First-principles data

| crystal | space group | theory | binding energy of the lowest zero-momentum exciton [eV] | refractive index at λ = 589 nm from the Bethe–Salpeter equation |
|---|---|---|---|---|
| ZnSnF6 | R-3 | G0W0+BSE | 1.480 | 1.458 |